1. ZnSe (F-43m) with Cl on 6.25% of the Se sites (1.4×10²¹ cm⁻³), periodic array of neutral dopants, at the undoped r2SCAN lattice, no spin-orbit coupling: HSE06 on r2SCAN geometries (remark: not checked against measurements) Fermi energy referenced to the CBM (RBA, dopant-free host, same electron density) 1.405 eV, N(E<sub>F</sub>) of the undoped host with rigid bands filled to the same electron concentration 5.7e+21 per eV per cm³
2. reaction RhCp(CO)2* → Rh(CO)2* + (Cp)* on Rh(211) precovered with 7.3 CO per nm², A = 1.78 nm²: rev-vdW-DF2 (remark: this method missed its lab check on clean surfaces' barriers; the barrier may be too high, as the path starts above the reactants' lowest state) E<sub>a</sub> from the adsorbed reactant 0.83 eV, saddle-point energy with respect to the gaseous reactant -2.65 eV
3. adsorbate-free W(110), reaction AlMe* → Al* + Me* (further dissociation; following AlMe3 → AlMe2* + Me* and then AlMe2* → AlMe* + Me*; the grafted Al is bonded to four W of the surface), surface supercell of 1.13 nm²: RPBE//r2SCAN+rVV10 (remark: not checked against measurements) barrier height 1.07 eV, energy barrier of the reverse step 0.08 eV
4. chlorine substituting for oxygen in amorphous indium gallium zinc oxide (In:Ga:Zn = 3:1:1), O site initially coordinated by four In (2.10, 2.18, 2.23, 2.40 Å), Fermi level at the CBM, chemical potentials from ½Cl<sub>2</sub> and ½O<sub>2</sub>: r²SCAN (remark: a learned potential made the glass; not checked against measurements; one site in one model; includes a lasting rearrangement of the glass) defect formation energy E^f[X^q] for q = +1 0.60 eV
5. beta-Ga<sub>2</sub>O<sub>3</sub> [C2/m], W<sub>Ga</sub>, octahedrally coordinated Ga site, q = +3: HSE06 (partly with r2SCAN force constants) + T-matrix (remark: not checked against measurements; the defect's scattering is probably a little low; a charged defect's resonance can depend on the cell's size; the change in the bonds probably reaches beyond the atoms calculated) lowest-lying phonon scattering resonance frequency, phase-shift derived, sharp or broad 1.4 THz
6. amorphous In-Ga-Zn oxide (In:Ga:Zn = 2:2:1), O atom (bonded to 2 In, 1 Ga and 1 Zn; 2.64 Å from the defect) at interstitial H (charge +1; as a hydroxyl; nearest metals In at 2.7 Å, Zn at 2.9 Å, In at 3.0 Å, Zn at 3.0 Å and In at 3.0 Å): r²SCAN (remark: such values missed their lab check; a learned potential made the glass; includes a lasting rearrangement of the glass; the sign means little, as η is near 1) ¹⁷O C_Q 2.00 MHz, EFG asymmetry parameter η 0.90
7. GaN(0001), with NH2 on three in four of the top Ga atoms and NH3 on the rest, after adsorbing 1.9 HCl per nm², removal of one surface atom as NH3(g), 1.05 nm² cell: rev-vdW-DF2//r2SCAN+rVV10 (remark: not checked against measurements; a rebuilt layer, which a real surface needn't reach; an upper bound; the polar slab has an unscreened field) lowest removal energy found among the sites, with any ligands supplied by the surface 0.46 eV
8. the reaction AlH(Me-amd)* → Al(Me-amd)* + H* on Al/Cu-terminated θ-CuAl2(101), Me-amd: N,N'-dimethylacetamidinate: r2SCAN+rVV10//rev-vdW-DF2 (remark: the same calculation in rev-vdW-DF2 missed its lab check) E<sub>a</sub> from the adsorbed reactant 0.07 eV
9. the aqueous cleavage of the Ge-Si bond of GeH2-Si on an edge of a ten-atom cage cut from silicon and capped with H, as on a (100) face, with Si elsewhere (a cluster model of SiGe) by HF2⁻, 3 further explicit waters, etchant at 1 mol/L, direct path with no adduct: ωB97M-V/SMD//B3LYP-D4 (remark: this method missed its lab check) reactant complex (RC) electronic energy relative to infinitely separated reactants -25.0 kJ mol⁻¹, relative electronic energy of the saddle point, Ge-F formation, Ge-Si rupture and single H transfer, referenced to the infinitely separated reactants 116.0 kJ mol⁻¹, electronic energy of the post-reactive complex measured from the reactants at infinite separation -21.2 kJ mol⁻¹
10. MgCl2(10-14), reaction Mg* + CNCH3(g) → Mg(CNCH3)* at a top Mg atom (originally bonded to 5 Cl), 1.56 nm² cell: r2SCAN+rVV10 (remark: not checked against measurements) reaction energy for uptake of the ligand -0.88 eV
11. ZnTe (space group F-43m) doped with 5.6×10²⁰ cm⁻³ P occupying 3.12% of the Te sublattice, neutral dopant repeated periodically, cell clamped at the dopant-free r2SCAN+rVV10 lattice, SO coupling ignored: LAK on r2SCAN geometries (remark: the same calculation in HSE06 missed its lab check) rigid-band blue shift of the absorption edge of the undoped host at the same hole density 0.291 eV, conductivity effective mass of the undoped host with the same number of holes in the rigid-band model 0.528 m0, unscreened Drude plasma frequency of the pure host with equivalent rigid-band hole doping 1.21 eV
12. In-adatom-stabilized clean InN(0001)-(2×2) surface, reaction GeH4(g) → GeH3* + H* (dissociative adsorption; GeH3 goes to the In rest atom and H to the In adatom) at an adatom and the nearest rest atom (bare In and bare In), surface supercell of 1.30 nm²: r2SCAN+rVV10 zero-point vibrational energy (ZPVE) correction to the TS energy, relative to the separated reactants -0.10 eV
13. rhombohedral GaInZnO<sub>4</sub> [R3m], Sc<sub>Ga</sub>, ordered cell, neutral defect density 1e20 cm⁻³: HSE06 (partly with r2SCAN force constants) + T-matrix and Boltzmann transport (remark: the same calculation in r2SCAN missed its lab check; the real, disordered material conducts heat much less well) average phonon-defect scattering rate at 1.5 THz due to the mass difference only 0.061 ns⁻¹
14. a-InGaO (In:Ga = 2:1), O atom (bonded to 2 In and 2 Ga; 2.32 Å from the defect) at an O vacancy (charge +2; the missing O was bonded to 2 In and 2 Ga; nearest metals In at 1.8 Å, Ga at 2.1 Å, In at 2.2 Å, Ga at 2.6 Å and Ga at 3.4 Å): HSE06 on r2SCAN geometries (remark: such values missed their lab check; a learned potential made the glass; includes a lasting rearrangement of the glass) ¹⁷O C_Q 1.84 MHz
15. W substituting for Al at the coincidence interface of NiAl(110) with O-terminated α-quartz SiO2(0001), one solute atom per 1.74 nm², matched at 15:8 surface cells, rotated by 30°, SiO2 strained by 2.9% and 0.8%: RPBE (remark: not checked against measurements; an idealized interface, with no sites tried inside the SiO2; the partner has distorted) segregation energy at the most stable site, relative to a substitutional site in bulk NiAl (negative = favorable segregation) -0.68 eV
16. elementary step Al(N(CH<sub>3</sub>)<sub>2</sub>)3(ads) → Al(N(CH<sub>3</sub>)<sub>2</sub>)2(ads) + N(CH<sub>3</sub>)<sub>2</sub>(ads) on F-precovered RuAl(100) (Al termination, 11.2 F nm⁻²), A = 1.61 nm²: r2SCAN+rVV10//rev-vdW-DF2 (remark: the same calculation in rev-vdW-DF2 missed its lab check on clean surfaces' barriers; the barrier may be too high, as the path starts above the reactants' lowest state; the layer rearranges into a higher form than its reference, and a lower one may exist; the search may have missed a lower arrangement of the layer; it binds differently on the clean surface) transition-state energy relative to that on the clean surface, both referenced to the gas phase 0.13 eV